Computed values

r²SCAN+rVV10 predicts that F₆Hg₂Sb (P1̄, No. 2) has a total magnetic moment per atom of 0.0 μB/atom.
HSE gives Ca₃GeSiSr (Pmn2₁, No. 31) a total magnetic moment per atom of 0.0 μB/atom.
When ZnO (P63mc) is measured, the saturation moment per atom is 0.0045 μB (298 K, defect-induced, 480 nm sputtered oxygen-tuned film; thicker films diamagnetic, SQUID magnetometry). HSE gives zinc oxide (P6₃, No. 173) a total magnetic moment per atom of 0.0 μB/atom.
r²SCAN predicts that the Mg-Pd-Al compound MgPd₂Al (Fm3̄m, No. 225) has a total magnetic moment per atom of 0.0 μB/atom.
r²SCAN+rVV10 predicts that Br₂Cl₁₄CsMg₅Rb₅ (Cmc2₁, No. 36) has a total magnetic moment per atom of 0.0 μB/atom.
HSE predicts that copper scandium oxide (CuSc₅O₈) (C2, No. 5) has a total magnetic moment per atom of 0.0 μB/atom.
r²SCAN+rVV10 predicts that barium bismuth tantalum oxide (Ba₂Bi₃TaO₁₂) (P3̄1m, No. 162) has a total magnetic moment per atom of 0.0 μB/atom.
r²SCAN+rVV10 predicts that lithium beryllium indium telluride (LiBe₂InTe₄) (I4̄, No. 82) has a total magnetic moment per atom of 0.0 μB/atom.